Q: What does r2SCAN+rVV10 give for a Zr (0001)/Ti2N (111) stack?
A: The work of separation is 3.57 J/m², the work of adhesion (at most twice the metal's surface energy) is 3.57 J/m², the contact angle is 34 degrees and the spacing is 1.19 Å.

Q: What does r2SCAN+rVV10 give for a NiAl (110) (Pm-3m)/LaInO3 (100) (Pnma) junction (remark: this method failed a lab check: work of separation)?
A: The work of separation is 1.72 J/m².